DFT results

Formula, Symmetry, Case, Functional, Remark, Result, observed
lanthanum aluminium oxide, "Imma, no. 74", on the lattice of YAlO3, DD-r²SCANH, -, calculated minimum direct band gap 6.007 eV, "unstrained LaAlO3 (perovskite, R-3c): band gap = 5.6 eV"
Ta₂S₅, "Cmmm, no. 65", -, HISS, without LO-TO splitting, highest-frequency Γ mode without LO–TO splitting 416 cm-1, -
RbLiZnO2, I-4m2, -, GGA-PBEsol, -, calculated band gap 2.22 eV, -
NbRuRhCu, Pmmm, -, TM, -, electronic DOS in a window of about ±0.2 eV centered on the Fermi energy 0.927 states/eV per atom; avg. Fermi velocity vF 2.753 10⁵ m/s, -
LaHfGe, P4/nmm, -, PET-OMat-S (machine-learned potential), -, volume 25.4 Å^3/atom, -
ScPt₅Al₂, "I4/mmm, no. 139", -, r²SCAN, -, lowest Γ-point phonon frequency excluding acoustic modes (imaginary reported as negative) 75.67 cm-1, -
PbSc2GeO6, R3, on the lattice of PbSc2SnO6, HSE, -, calculated band gap 3.45 eV, -
LaPt2Au, P4/mmm, -, vdW-DF3-opt1, -, electronic DOS in a window of about ±0.2 eV centered on the Fermi energy 0.346 states/eV per atom; avg. Fermi velocity vF 3.926 10⁵ m/s, -